Crystal; Case; Method; Remark; Quadrupole coupling C_Q of ¹⁷O [MHz]
amorphous InGaZnO4; "O atom (bonded to 1 In, 1 Ga and 1 Zn; to 2 In, 1 Ga and 1 Zn without the defect; 2.57 Å from the defect) at an O vacancy holding one H (charge -1; as H on metal; the missing O was bonded to 3 In and 1 Ga; nearest metals Ga at 2.0 Å, Ga at 2.2 Å, In at 2.3 Å, In at 2.3 Å and In at 2.9 Å)"; HSE06 on r²SCAN geometries; "such values missed their lab check; a learned potential made the glass; metals trap two of the electrons, and in HSE06 such forms are almost never as stable as charge +1; includes a lasting rearrangement of the glass"; 5.32